Calculations on a nearest-neighbor Sn(Si)–Ga(Si) pair in alpha-quartz SiO2 in P3221 with hybrid DFT (HSE06) (remark: the host may rearrange around Ga_Si–Sn_Si(+1); shallow levels aren't counted) yield a max. stable charge state of 1 e.
With hybrid DFT (HSE06), we obtain for a nearest-neighbor Ga(Zr)–Cl(O) pair in monoclinic ZrO2 (remark: the host may rearrange around Cl_O–Ga_Zr(+4); shallow levels aren't counted) a max. stable charge state of 4 e.
Calculations on a nearest-neighbor Sn(Zn)–Ga(Zn) pair in ZnO with hybrid DFT (HSE06) (remark: shallow levels aren't counted) yield a max. stable charge state of 3 e and a lowest stable q of 1 e.
With hybrid DFT (HSE06), we obtain for a nearest-neighbor O(C)–O(C) pair in cubic diamond (C) (remark: shallow levels aren't counted) a max. stable charge state of 2 e and a lowest stable q of -2 e.
Calculations on a nearest-neighbor Zr(Ga)–Ca(Ga) pair in monoclinic Ga2O3 with hybrid DFT (HSE06) (remark: shallow levels aren't counted) yield a max. stable charge state of 1 e and a lowest stable q of 0 e.
With hybrid DFT (HSE06), we obtain for a nearest-neighbor C(i)–Pt(Si) pair in Si (remark: Pt_Si–C_i can rearrange into a lower defect; shallow levels aren't counted) a max. stable charge state of 1 e and a lowest stable q of -1 e.
Calculations on a nearest-neighbor P(C)–Cl(C) pair in 4H-SiC in P63mc with hybrid DFT (HSE06) (remark: Cl_C–P_C(+4) may not be converged; shallow levels aren't counted) yield a max. stable charge state of 4 e.
With hybrid DFT (HSE06), we obtain for a nearest-neighbor F(i)–O(F) pair in fluorite CaF2 (remark: O_F–F_i(+2) has rearranged away from the named sites; shallow levels aren't counted) a max. stable charge state of 2 e.
With hybrid DFT (HSE06), we obtain for a nearest-neighbor H(i)–Si(Hf) pair in ordered Hf0.5Zr0.5O2 in Pc (an ordered alloy) (remark: shallow levels aren't counted) a max. stable charge state of 1 e and a lowest stable q of -1 e.
Calculations on a nearest-neighbor Sn(Hf)–Al(Hf) pair in m-HfO2 with hybrid DFT (HSE06) (remark: the host may rearrange around Al_Hf–Sn_Hf(+1); shallow levels aren't counted) yield a max. stable charge state of 1 e.
Calculations on Al on Y's site next to Zr on Y's site in cubic Y2O3 in Ia-3 with hybrid DFT (HSE06) (remark: shallow levels aren't counted) yield a max. stable charge state of 2 e and a lowest stable q of -1 e.
Calculations on Mg on Ge's site in α-quartz GeO2 in P3121 with hybrid DFT (HSE06) (remark: the host may rearrange around Mg_Ge(+2); shallow levels aren't counted) yield a max. stable charge state of 2 e.